r²SCAN molecular dynamics gives a recoiling Si atom in Si3N4 (β-Si3N4 structure, bonded to 4 N, 182-atom cell at 0 K, kicked about 3° off the line of one of its bonds, away from that neighbour, 68° from pointing at a bonded neighbour, 87° from the c axis, on a line that passes 1.4 Å from the N atom 4.8 Å ahead, one trajectory after a recoil of 39.1 eV) a primary knock-on atom (PKA) kinetic energy Ek at a simulation time of 37.49 fs of 3.84 eV, a primary knock-on atom (PKA) kinetic energy Ek at a simulation time of 56.47 fs of 0.51 eV, a primary knock-on atom (PKA) kinetic energy Ek at a simulation time of 82.12 fs of 0.31 eV, a primary knock-on atom (PKA) kinetic energy Ek at a simulation time of 124.63 fs of 0.39 eV and a primary knock-on atom (PKA) kinetic energy Ek at a simulation time of 185 fs of 0.19 eV.
r²SCAN molecular dynamics predicts that a knocked-on silicon atom in silicon (Fd-3m, No. 227) (struck atom bonded to 4 Si, 24.8 eV transferred, single event, 144 atoms per cell, 0 K, initial momentum along [0.29 0 -1], 44° off the direction to a bonded atom, Si lying 4.3 Å downrange at a lateral offset of 1.4 Å) has a primary knock-on atom (PKA) kinetic energy Ek at a simulation time of 3.47 fs of 23.45 eV, a primary knock-on atom (PKA) kinetic energy Ek at a simulation time of 5.26 fs of 21.90 eV, a primary knock-on atom (PKA) kinetic energy Ek at a simulation time of 8.07 fs of 19.17 eV, a primary knock-on atom (PKA) kinetic energy Ek at a simulation time of 11.07 fs of 17.16 eV, a primary knock-on atom (PKA) kinetic energy Ek at a simulation time of 16.33 fs of 16.13 eV and a primary knock-on atom (PKA) kinetic energy Ek at a simulation time of 25.16 fs of 12.36 eV.
r²SCAN molecular dynamics predicts that a knocked-on silicon atom in SiGe (F-43m, No. 216) (one simulation of a primary knock-on atom with 4 bonds to germanium, 0 K cell of 144 atoms, launched with 15.7 eV roughly 3° off [111] and 3° from head-on toward a bonded neighbor, launch line passing 0.1 Å from the germanium atom 2.4 Å ahead) has a primary knock-on atom (PKA) kinetic energy Ek at a simulation time of 412.87 fs of 0.35 eV, a primary knock-on atom (PKA) kinetic energy Ek at a simulation time of 621.26 fs of 0.33 eV and a primary knock-on atom (PKA) kinetic energy Ek at a simulation time of 929.3 fs of 0.04 eV.
r²SCAN molecular dynamics predicts that a knocked-on magnesium atom in magnesium oxide (Fm-3m, No. 225) (one simulation of a primary knock-on atom with 6 bonds to oxygen, 0 K cell of 184 atoms, launched with 56.3 eV roughly 3° off [211] and 37° from head-on toward a bonded neighbor, launch line passing 1.1 Å from the oxygen atom 3.5 Å ahead) has a primary knock-on atom (PKA) kinetic energy Ek at a simulation time of 385.67 fs of 0.19 eV.
r²SCAN molecular dynamics gives a recoiling N atom in AlN (P63mc) (wurtzite structure, bonded to 4 Al, 192-atom cell at 0 K, kicked along [-1 0.57 0.43 0.55], 33° from pointing at a bonded neighbour, on a line that passes 1.0 Å from the Al atom 1.6 Å ahead, one trajectory after a recoil of 20.6 eV) a primary knock-on atom (PKA) kinetic energy Ek at a simulation time of 2.71 fs of 17.97 eV, a primary knock-on atom (PKA) kinetic energy Ek at a simulation time of 3.42 fs of 16.34 eV, a primary knock-on atom (PKA) kinetic energy Ek at a simulation time of 5.84 fs of 10.29 eV, a primary knock-on atom (PKA) kinetic energy Ek at a simulation time of 7.79 fs of 8.55 eV, a primary knock-on atom (PKA) kinetic energy Ek at a simulation time of 12.09 fs of 6.16 eV and a primary knock-on atom (PKA) kinetic energy Ek at a simulation time of 17.88 fs of 2.64 eV.
r²SCAN molecular dynamics gives a knocked-on aluminum atom in alumina (corundum structure, PKA coordinated by 6 O, 190-atom supercell at 0 K, recoil direction [0.57 0.43 -1 -0.31], 3° from the direction to a bonded neighbor, impact parameter 0.1 Å with the O atom 1.9 Å ahead, single trajectory, PKA energy 39.1 eV) a primary knock-on atom (PKA) kinetic energy Ek at a simulation time of 3.37 fs of 32.18 eV, a primary knock-on atom (PKA) kinetic energy Ek at a simulation time of 4.73 fs of 21.81 eV, a primary knock-on atom (PKA) kinetic energy Ek at a simulation time of 7.75 fs of 3.12 eV, a primary knock-on atom (PKA) kinetic energy Ek at a simulation time of 10.98 fs of 0.85 eV, a primary knock-on atom (PKA) kinetic energy Ek at a simulation time of 15.8 fs of 0.46 eV and a primary knock-on atom (PKA) kinetic energy Ek at a simulation time of 24.09 fs of 0.80 eV.
r²SCAN molecular dynamics gives a recoiling O atom in SiO2 (α-quartz structure, bonded to 2 Si, 180-atom cell at 0 K, kicked about 3° off [11-20], 22° from pointing at a bonded neighbour, on a line that passes 0.3 Å from the O atom 4.9 Å ahead, one trajectory after a recoil of 39.1 eV) a primary knock-on atom (PKA) kinetic energy Ek at a simulation time of 2.59 fs of 27.78 eV, a primary knock-on atom (PKA) kinetic energy Ek at a simulation time of 3.66 fs of 17.58 eV, a primary knock-on atom (PKA) kinetic energy Ek at a simulation time of 5.53 fs of 13.53 eV, a primary knock-on atom (PKA) kinetic energy Ek at a simulation time of 8.81 fs of 14.80 eV, a primary knock-on atom (PKA) kinetic energy Ek at a simulation time of 13 fs of 12.88 eV and a primary knock-on atom (PKA) kinetic energy Ek at a simulation time of 18.38 fs of 10.93 eV.